DFT results

Formula, Symmetry, Method, Remark, Share of the projected density of states at the Fermi level (Ni s orbitals) [%], Share of the projected density of states at the Fermi level (Ni p orbitals) [%], Share of the projected density of states at the Fermi level (Ni d orbitals) [%], Share of the projected density of states at the Fermi level (Au s orbitals) [%], Share of the projected density of states at the Fermi level (Au p orbitals) [%], Share of the projected density of states at the Fermi level (Au d orbitals) [%]
Ni2AuSn4, R-3m, r²SCAN, not checked against measurements, 1, 3, 32, 3, 1, 4